compound	symmetry	theory	result
K2Cu3As4O12	C2/m	r²SCAN	shortest As–O distance 1.66 Å; shortest Cu–O distance 1.94 Å; shortest K–O distance 2.79 Å
MgCuIn	P-62m, no. 189	r²SCAN	shortest Cu–In distance 2.71 Å; shortest Mg–Cu distance 2.88 Å
NaTl2CeI6	R3, no. 146	r2SCAN+U	shortest Ce–I distance 3.14 Å; shortest Na–I distance 3.19 Å; shortest Tl–I distance 3.53 Å
Mg4Ag5In	P4/mmm, no. 123	r²SCAN	shortest Mg–Ag distance 2.85 Å; shortest Ag–In distance 2.97 Å
ordered Ba0.75Sr0.25Br2	I4/mmm, no. 139	r2SCAN+rVV10	shortest Sr–Br distance 3.22 Å; shortest Ba–Br distance 3.31 Å
Y7P3	P63mc, no. 186	r2SCAN+rVV10	shortest Y–P distance 2.84 Å
LiPtInO4	Imma, no. 74	r²SCAN	shortest Li–O distance 1.94 Å; shortest Pt–O distance 2.03 Å; shortest In–O distance 2.16 Å
LaMg6Zn4	P-6m2, no. 187	r²SCAN	shortest Mg–Zn distance 2.63 Å; shortest La–Mg distance 3.48 Å
Pb2Cu(PO4)2	C2/m, no. 12	r²SCAN	shortest P–O distance 1.53 Å; shortest Cu–O distance 1.92 Å; shortest Pb–O distance 2.46 Å
Lu3Au3Sb4	I-43d	r²SCAN	shortest Au–Sb distance 2.76 Å; shortest Lu–Au distance 3.00 Å
C13H18F3NO4	P21	r2SCAN+rVV10	shortest H–O distance 0.98 Å; shortest C–H distance 1.09 Å; shortest C–O distance 1.22 Å; shortest C–F distance 1.33 Å; shortest C–N distance 1.35 Å
C16H10S2	P-1, no. 2	r2SCAN+rVV10	shortest C–H distance 1.07 Å; minimum C–C interatomic distance 1.21 Å; shortest C–S distance 1.78 Å